Calculated properties

[optB86b-vdW] monolayer ZrS2 on monolayer GaSe (parallel, AbbA CaB stacking), stacking order: bottom → top, anions: uppercase, in-plane lattices: strained to match (remark: not checked against measurements; sensitive to the choice of valence shells): relative energy (AbbA BcA stacking taken as zero) = 14.64 meV per unit cell, interlayer spacing d (between the facing atomic planes) = 3.141 Å
[DFT (LDA)] parallel bilayer of ZrSe2 on GaSe midway between AbbA BcA and AbbA CaB stacking, stacking order: bottom → top, anions: uppercase, in-plane lattices: strained to match (remark: not checked against measurements): relative energy (AbbA BcA stacking taken as zero) = 26.12 meV per unit cell, interlayer spacing d (between the facing atomic planes) = 3.098 Å, electrostatic potential difference (vacuum above minus vacuum below) = -109.9 mV
[HSE06-D3(BJ) on r2SCAN+rVV10 geometries] parallel bilayer of SnSe2 on GaSe midway between AbbA BcA and AbbA CaB stacking, stacking order: bottom → top, anions: uppercase, in-plane lattices: strained to match (remark: not checked against measurements; sensitive to the layer spacing, which this method didn't relax): relative energy (AbbA BcA stacking taken as zero) = 24.88 meV per unit cell
[r2SCAN+rVV10] parallel bilayer of HfS2 on GaS with its upper layer shifted 5/12 of the cell's long diagonal from AbbA AbC stacking, sites lettered from the bottom, anions in capitals, strained to a common lattice, AbbA BcA is at 1/3 (remark: not checked against measurements): relative energy (AbbA BcA stacking taken as zero) = 8.81 meV per unit cell, interlayer spacing d (between the facing atomic planes) = 3.165 Å, electrostatic potential difference (vacuum above minus vacuum below) = -32.1 mV
[r2SCAN+rVV10] a parallel bilayer of HfSe2 on GaSe in AbbA CaB stacking, sites lettered from the bottom, anions in capitals, strained to a common lattice (remark: not checked against measurements): relative energy (AbbA BcA stacking taken as zero) = 12.13 meV per unit cell, interlayer spacing d (between the facing atomic planes) = 3.282 Å, electrostatic potential difference (vacuum above minus vacuum below) = 29.1 mV, interlayer shear mode (SM) frequency for rigid layers = 10.7 1/cm, ω_LBM (rigid layers) = 24.7 1/cm, areal density of electrons transferred from the bottom to the top layer = -0.87 ×10¹² cm⁻²
[r2SCAN+rVV10] parallel bilayer of SnS2 on GaSe with its upper layer shifted 7/12 of the cell's long diagonal from AbbA AbC stacking, sites lettered from the bottom, anions in capitals, strained to a common lattice, AbbA BcA is at 1/3 (remark: not checked against measurements): relative energy (AbbA BcA stacking taken as zero) = 13.04 meV per unit cell, interlayer spacing d (between the facing atomic planes) = 3.260 Å, electrostatic potential difference (vacuum above minus vacuum below) = -33.9 mV